Compound & System & Functional & Remark & Result \\
\hline
a regular Si-Si bond near the interface of Si4O5N2 on Si(001) & 0.1 Å into the amorphous Si4O5N2 from interface 2, total charge +1, reaction: Si-H-Si → Si-Si + H on a nearby anion & r²SCAN + harmonic transition-state theory & one path at one site in one model; an end point may not be fully relaxed; more than one step, with one saddle converged; the products have a lower arrangement; only H's modes are counted; no tunnelling; not checked against measurements & kinetic isotope effect on the reverse rate, hydrogen over deuterium (at 125 °C) 5.1; kinetic isotope effect on the reverse rate, hydrogen over deuterium (at 400 °C) 2.7 \\
surface reaction Pt(CH$_{2}$CHCH$_{2}$)$_{2}$* → Pt(CH$_{2}$CHCH$_{2}$)(CH$_{2}$CHCH)* + H* on the Si-terminated PtSi(011) surface (axes b < a < c) & - & r²SCAN+rVV10//rev-vdW-DF2 & this method puts whole depositions too far uphill & reaction energy (each species adsorbed separately) -0.48 eV \\